{"compound": "TaZnGe2", "space_group": "P4/mmm", "method": "rev-vdW-DF2", "computed energy band gap [eV]": 0.00}
{"compound": "InGa3As2Sb2", "space_group": "Amm2", "system": "at 2 GPa", "method": "r2SCAN", "remark": "without LO-TO splitting", "highest optical phonon frequency at Γ [cm^-1]": 240}
{"compound": "NbS2", "space_group": "C2/m", "method": "rev-vdW-DF2", "mean atomic volume [Å^3/atom]": 18.9}
{"compound": "Na2GeN2", "space_group": "I4/mmm", "method": "HSEsol", "lowest optical-branch frequency at the BZ center (negative for an imaginary mode) [cm^-1]": 96.70}
{"compound": "Zr3HfCN3", "space_group": "P4mm", "method": "r2SCAN", "computed energy band gap [eV]": 0.00}
{"compound": "VMoC", "space_group": "P31m", "method": "SCAN", "remark": "doubtful: it includes the strain energy of another functional's geometry", "heat of formation [eV/atom]": -0.37}
{"compound": "Ba3Si5", "space_group": "P-62m", "method": "PBEsol", "bulk modulus B0 [GPa]": 44}
{"compound": "BaAgSn3", "space_group": "I4mm", "method": "HSE06", "remark": "without LO-TO splitting", "highest optical phonon frequency at Γ [cm^-1]": 165}
{"compound": "CsKPdCl4", "space_group": "Pmmm", "system": "-1.5% biaxial strain in the (001) plane", "method": "r2SCAN", "remark": "without LO-TO splitting", "highest optical phonon frequency at Γ [cm^-1]": 322}
{"compound": "NbVPt8", "space_group": "Cmmm", "system": "on the lattice of NbVAu8", "method": "r2SCAN", "mean density of states in a window of roughly ±0.2 eV centred on EF [states/eV per atom]": 1.226}
{"compound": "Sr4Au4In3Ag", "space_group": "P1", "method": "PET-OMAD-S (machine-learned potential)", "heat of formation [eV/atom]": -0.59}
{"compound": "Al4PBiSb2", "space_group": "R3m", "method": "PBEsol", "mean atomic volume [Å^3/atom]": 27.5}
{"compound": "LaInGaAl2", "space_group": "Cmcm", "method": "PBEsol", "mean atomic volume [Å^3/atom]": 21.8}
{"compound": "Ag2CdSiSSe3", "space_group": "Cm", "method": "HSE06", "distance from silver to the closest atom in its first coordination shell [angstrom]": 2.544, "longest center-to-vertex distance in the Ag coordination polyhedron [angstrom]": 2.667}
{"compound": "YLuNi2Sb2", "space_group": "P-4m2", "method": "PET-OMat-S (machine-learned potential)", "average lattice thermal conductivity at 300 K [W/m-K]": 5.757, "300 K lattice thermal conductivity (LTC) transverse to the c axis [W/m-K]": 5.842, "lattice thermal conductivity in the c direction at 300 K [W/m-K]": 5.589, "directionally averaged lattice thermal conductivity at 300 K without isotope scattering [W/m-K]": 5.848}
{"compound": "Ba3LaY3O9", "space_group": "R3", "method": "MGGAC", "CBM effective mass [m_e]": 0.53}